DFT results

clean Si(001)-2×1, strained by −1.5% in its plane, reaction PH3(g) → PH2* + H* (dissociative adsorption) at the two atoms of one dimer (bare Si and bare Si), 2.29 nm² cell / transition-state theory on RPBE//r2SCAN+rVV10 (remark: r2SCAN+rVV10 missed its lab check on barriers) / log10 of the reaction rate per free site in s⁻¹ from the gas at 1 Torr and 600 °C: 2.1 / log10 of the reaction rate per free site in s⁻¹ from the gas at 1 Torr and 800 °C: 2.2 / log10 of the reaction rate per free site in s⁻¹ from the gas at 1 Torr and 1000 °C: 2.3 / log10(k/s⁻¹) from the adsorbed state at 400 °C: 8.0 / log10(k/s⁻¹) from the adsorbed state at 600 °C: 9.1 / log10(k/s⁻¹) from the adsorbed state at 800 °C: 9.8
α-cristobalite SiO2(101) surface with a single-silanol density of 4.9 nm⁻², reaction O-MoCl4* + H2S → O-MoCl3(SH)* + HCl (co-reactant's ligand exchange; following O-H* + MoCl5 → O-MoCl4* + HCl; the grafted Mo is bonded to one O of the surface), 1.63 nm² surface cell / transition-state theory on HSE06-D3(BJ)//r2SCAN+rVV10 with a CCSD(T) cluster correction (remark: r2SCAN+rVV10 missed its lab check on barriers; the products lie above the transition state) / log10 of the reaction rate per free site in s⁻¹ from the gas at 1 Torr and 100 °C: 0.6 / log10 of the reaction rate per free site in s⁻¹ from the gas at 1 Torr and 200 °C: 0.7 / log10 of the reaction rate per free site in s⁻¹ from the gas at 1 Torr and 300 °C: 0.9 / log10 of the reaction rate per free site in s⁻¹ from the gas at 1 Torr and 400 °C: 1.0 / log10(k/s⁻¹) from the adsorbed state at 100 °C: 3.4 / log10(k/s⁻¹) from the adsorbed state at 200 °C: 5.4